Crystal; Symmetry; Functional; Remark; ω_max(Γ) [cm⁻¹]
monoclinic Ga2O7Si2; C2/m; GGA-PBEsol; without LO-TO splitting; 1192
trigonal Cs2O6PdTe; P-3m1; SevenNet-0 (machine-learned potential); without LO-TO splitting; 658
Sc2SbSe; P-6m2; PET-OMat-S (machine-learned potential); without LO-TO splitting; 263
hexagonal EuHg3; P63/mmc; GGA-PBEsol; "not the ground state; without LO-TO splitting"; 111
SrGa6; P4/nbm; SevenNet-l3i5 (machine-learned potential); without LO-TO splitting; 189
cubic Ga2NTi3; P4132; PET-MAD-S 1.6 (machine-learned potential); without LO-TO splitting; 531
tetragonal Ir4NiRu4; I4/mmm; SevenNet-l3i5 (machine-learned potential); without LO-TO splitting; 233
orthorhombic CoMo3Ni2Si3; Imm2; GGA-PBEsol; without LO-TO splitting; 363
tetragonal Hf2Si2W; P4/mbm; GGA-PBEsol; without LO-TO splitting; 467
orthorhombic PtRu6Ta5; Immm; MACE-MPA-0 (machine-learned potential); without LO-TO splitting; 226
trigonal HgS2SeZn2; P3m1; PET-MAD-S 1.6+D3(BJ) (machine-learned potential); without LO-TO splitting; 326
rhombohedral Ga2In2PSb3; R-3m; PET-OMAD-S (machine-learned potential); without LO-TO splitting; 172
orthorhombic CdHgSSe; Pmn21; Stillinger-Weber (force field); without LO-TO splitting; 348
triclinic HgS2Tl4; P-1; GGA-PBEsol; "doubtful: it relaxed to a cell whose proportions differ from the given one's by over 8%; without LO-TO splitting"; 202
tetragonal CaGa5Sc4; P4/mmm; PET-OMAD-S (machine-learned potential); without LO-TO splitting; 232
tetragonal BaPt2Zn4; P42/mnm; MACE-MPA-0 (machine-learned potential); without LO-TO splitting; 164